Simulation summary

TiIrRh2 in P4/mmm; WC; density of electronic states g(E) within roughly 0.4 eV on either side of the Fermi level 0.853 states/eV per atom
Mg8Bi in I4/mmm, no. 139, (100) facet, d_slab = 19.4 Å; MS-PBEl; work function 3.38 eV
CsGaSe2 in C2/c, no. 15, neutral vacancy on the Cs sublattice (V_{Cs}), 32-atom supercell; PBEsol0; maximum spin magnetic moment on a single atom 0.083 μB
ordered Ge0.5Si6.5C in Cm, no. 8; GFN1-xTB (tight binding); density of electronic states g(E) within roughly 0.4 eV on either side of the Fermi level 0.187 states/eV per atom
Cu7Zn2 in P-62m, (10-10) surface, 6.0 Å film; MACE-MPA-0 (machine-learned potential); E_surf 1.11 J m-2
Co4Pt3Ni in Immm, (010) surface, 3.7 Å film; HISS; calculated band gap 0.00 eV
NiAu2In in I4/mmm, no. 139, (100) facet, d_slab = 6.1 Å; BEEF-vdW (remark: doubtful: it includes the strain energy of another functional's geometry); E_surf 0.81 J m-2
NbCuSn in Pnma; BEEF-vdW (remark: doubtful: it includes the strain energy of another functional's geometry); enthalpy of formation 0.02 eV atom⁻¹